Calculated properties

Crystal  Symmetry  Case  Functional  Remark  Valence band maximum below the vacuum level [eV]
AcZn₂VN₄ (actinium zinc vanadium nitride)  I4̄2m, No. 121  (100) surface plane, 13.4 Å film  r²SCAN  -  5.17
La2STe2  Cmc21  (100) surface, 9.0 Å film  N12-SX  -  4.65
(110) Ge₂STe surface  P2₁/m, No. 11  16.4 Å film  SCAN+rVV10  -  4.97
In₂AlAs₃ (indium aluminum arsenide)  C2, No. 5  (100) surface plane, 6.3 Å film  HSE06  -  5.46
nickel(IV) oxide (NiO₂)  P6₃mc, No. 186  2D sheet, 3 layers  HSEsol  -  9.67
(010) B₄NP₂As surface  Cm, No. 8  7.6 Å film  PBEsol  -  5.48
(100) orthorhombic divanadium pentoxide surface  Pmmn, No. 59  5.3 Å film  LDA  -  8.48
Bi₂Se₂Te  R3m, No. 160  2D sheet, 1 layer  HLE17  doubtful  6.77
In₇GaSe₈ (indium gallium selenide)  Cm, No. 8  2D sheet, 2 layers  r2SCAN+D3(BJ)  doubtful  5.81
(112̄0) Cs₃F₂Cl surface  P3̄m1, No. 164  11.0 Å film  TM  -  5.09
(010) Al₂Ga₂PSb₃ surface  Cm, No. 8  6.3 Å film  r²SCAN  -  5.14
KLiZnTe₂ (potassium lithium zinc telluride)  C2/m, No. 12  (100) surface plane, 18.0 Å film  HSE12  -  4.80
MgTe  R-3m  sheet, 1 layer  r2SCAN+D3(BJ)  -  6.27
(100) Cu₂Ge₃O₈ surface  C2/m, No. 12  4.8 Å film  r²SCAN  not the ground state  6.44
Mg₂AuGaSe₄ (magnesium gold gallium selenide)  I4̄2m, No. 121  (100) surface plane, 11.9 Å film  LDA  -  6.00
Ba2PtPd  P21/m  (010) surface, 6.9 Å film  HSE06  -  2.61